Calculated properties

[r2SCAN] Li2SbAs [P212121]: static permittivity = 19.1
[r2SCAN+D4] BiBr3 [Immm, no. 71] (remark: or more): electron mass in the heaviest direction = 50 mₑ
[r2SCAN+rVV10] Rb2PbF6 [P-3m1, no. 164]: calculated band gap = 4.35 eV
[phonons alone in r2SCAN, at 300 K] SnAs3 [R-3m, no. 166]: mean free path of electrons at 300 K in r2SCAN = 10.5 nm